* HgVO₃ (mercury vanadium oxide) (space group No. 2): r2SCAN+rVV10 shear modulus 22.4 GPa, E-modulus 58.8 GPa, Poisson coefficient 0.31, D_calc 7.09 g/cm³, bulk modulus B 39.5 GPa, A_U 3.3